{"compound": "AlGeTe", "space_group": "R3̄m, no. 166", "method": "vdW-DF3-opt2", "density [g/cm³]": 4.45, "energy above competing phases [meV/atom]": -30}
{"compound": "BOF", "space_group": "Pca2₁, no. 29", "method": "DFT (r2SCAN)", "density [g/cm³]": 2.65, "energy above competing phases [meV/atom]": -16, "cohesive energy [eV/atom]": 6.06}
{"compound": "Ti₅TaC₂N₄", "space_group": "Cmmm, no. 65", "method": "DFT (r2SCAN)", "density [g/cm³]": 7.00, "energy above competing phases [meV/atom]": 24, "cohesive energy [eV/atom]": 7.06, "states at Fermi level [per eV per atom]": 0.33}
{"compound": "LaMg₃Sb₃", "space_group": "R3̄, no. 148", "method": "r2SCAN+rVV10", "density [g/cm³]": 4.44, "energy above competing phases [meV/atom]": -1, "cohesive energy [eV/atom]": 3.37}
{"compound": "MoGeSi", "space_group": "P4/nmm, no. 129", "method": "DFT (r2SCAN)", "density [g/cm³]": 7.66, "energy above competing phases [meV/atom]": 41, "cohesive energy [eV/atom]": 5.00, "states at Fermi level [per eV per atom]": 0.08}
{"compound": "NaBiS₂", "space_group": "I4₁/amd, no. 141", "method": "r2SCAN+rVV10", "density [g/cm³]": 5.36, "energy above competing phases [meV/atom]": 22, "cohesive energy [eV/atom]": 3.32}
{"compound": "TiTa₂CN₂", "space_group": "P6₃mc, no. 186", "method": "DFT (r2SCAN)", "density [g/cm³]": 11.92, "cohesive energy [eV/atom]": 7.61, "states at Fermi level [per eV per atom]": 0.071}
{"compound": "AlAsO4", "space_group": "P3121", "method": "DFT (r2SCAN)", "density [g/cm³]": 3.34, "energy above competing phases [meV/atom]": -91, "cohesive energy [eV/atom]": 5.15, "lab value": "density = 3.36 g/cm³ (trigonal, 293 K, X-ray density)"}
{"compound": "Li₂Pt₂B", "space_group": "P4/mbm, no. 127", "method": "DFT (r2SCAN)", "density [g/cm³]": 10.15, "energy above competing phases [meV/atom]": -78, "cohesive energy [eV/atom]": 4.78, "states at Fermi level [per eV per atom]": 0.17}
{"compound": "Mg₂SnS₄", "space_group": "Fd3̄m, no. 227", "method": "r2SCAN+rVV10", "density [g/cm³]": 3.34, "energy above competing phases [meV/atom]": 42, "cohesive energy [eV/atom]": 3.91, "lab value": "Mg2SnS4 (orthorhombic, Pnma): density = 3.237 g/cm³ (single crystal, calculated from X-ray cell)"}
{"compound": "HgTa₄S₈", "space_group": "P6₃/mmc, no. 194", "method": "DFT (r2SCAN)", "density [g/cm³]": 7.36, "energy above competing phases [meV/atom]": 37, "cohesive energy [eV/atom]": 5.38, "states at Fermi level [per eV per atom]": 0.19}
{"compound": "Ni₁₆CdGe₁₅", "space_group": "Pm, no. 6", "method": "DFT (r2SCAN)", "density [g/cm³]": 8.26, "energy above competing phases [meV/atom]": 18, "cohesive energy [eV/atom]": 4.42, "states at Fermi level [per eV per atom]": 0.26}